Within DFT-PBEsol, TiVGe (No. 139) is found to have an E_f of -0.6 eV per atom. K₃SbBr₆ (No. 225) was studied in WC, where its E_f equals -1.5 eV per atom.